Calculated properties

a free-standing (001) film of 2 cation layers cut from monoclinic (P21/c) ZrO2, bare by r2SCAN+rVV10 (remark: not checked against measurements; it may have no barrier to the lower form; only metastable) -> magnitude of the in-plane cation–anion polar displacement at the film center 0.061 angstrom, magnitude of the relative cation–anion displacement along the surface normal in the middle of the slab 0.018 angstrom
unsupported 8-cation-layer Hf0.5Zr0.5O2 (112) slab cleaved from the tetragonal P42/nmc phase, indexed on a 3.6 × 3.6 × 5.2 Å cell, Hf and Zr in alternate planes, with 2 H2O taken up on each face per 37 Å² cell by r2SCAN+rVV10 (remark: not checked against measurements; it may have no barrier to the lower form; only metastable) -> magnitude of the in-plane cation–anion polar displacement at the film center 0.042 angstrom, magnitude of the relative cation–anion displacement along the surface normal in the middle of the slab 0.000 angstrom